DFT results

rev-vdW-DF2 gives germanium dichloride (GeCl2) [Pbcn] a density ρ of 2.85 g/cm³ and an E_hull (compound itself excluded from the hull) of 12 meV/atom.

r2SCAN+rVV10 gives BiSb3O6 [P1] a frequency of the lowest Γ-point optical mode of 51 1/cm and an ω_max(Γ) with LO–TO splitting of 764 1/cm.

GGA-PBE gives lithium indium oxide (LiInO2) [I41/amd] an enthalpy of formation of -1.70 eV/atom.

r2SCAN+rVV10 gives Nb3Te4 [P63/m] an enthalpy of formation of -0.56 eV/atom.